| Compound | Space group | Method | Modulus of rigidity (G) [GPa] | Young's modulus [GPa] | Poisson ratio | Density [g/cm^3] | Hydrostatic bulk modulus [GPa] | Universal anisotropy index (5G_V/GR + KV/KR − 6) | measured |
|---|---|---|---|---|---|---|---|---|---|
| Cu2Pt4Mg2B | I4/mmm | r2SCAN | 50.0 | 137 | 0.37 | 12.8 | 172 | 1.4 | - |
| Ga3ZnAu4Ca2 | P-4m2 | r2SCAN | 18.6 | 51.9 | 0.40 | 9.39 | 81.8 | 0.32 | - |
| GaAgSiSe4 | I-4 | r2SCAN+rVV10 | 17.3 | 45.2 | 0.31 | 4.97 | 39.3 | 1.3 | GaAgSiSe4 (orthorhombic): density 5.003 g/cm³ (180 K, calculated from X-ray cell) |
| Fe2NpGe2 | C2/m | r2SCAN | 55.2 | 140 | 0.27 | 9.52 | 101 | 0.60 | - |